Calculated properties

Calculations on cubic Mo1 Os1 Ta2 in #225 with DFT (r2SCAN) yield a net magnetic moment μ of 0.0 μB/atom.
Calculations on La2Ir2Zn in C2/c with DFT (r2SCAN) yield a crystal density of 10.89 g/cm3, a formation energy ΔE_cp relative to the most competing phases of -15 meV atom⁻¹, a cohesive energy per atom of 5.45 eV per atom and a DOS at E_F of 0.38 per eV per atom.
Calculations on tetragonal C2 Na1 O6 Sc1 in #115 with DFT (r2SCAN) yield a ΔH_f of -2.2 eV per atom.
With r²SCAN+U, we obtain for weberite-type Na₂NiGaF₇ a crystal density of 3.79 g/cm3.